Simulation summary

Within PET-OMat-S+D3(BJ) (machine-learned potential), MgSe2Zn (Pna21) is found to have an E_f of -0.93 eV per atom. Within DFT-HSE06, Zn3Se2Te (P3m1) is found to have an E_f of -0.75 eV per atom.